r2SCAN run on ZnAg₂Mg (Fm-3m) finished: magnetic moment = 0.00 μ_B/atom
r2SCAN run on La7Pd3 (P63mc) finished: magnetic moment = 0.00 μ_B/atom
r2SCAN run on NpRaN₂ (R-3m) finished: magnetic moment = 0.00 μ_B/atom
r2SCAN run on CuThAsO (P4/nmm) finished: magnetic moment = 0.00 μ_B/atom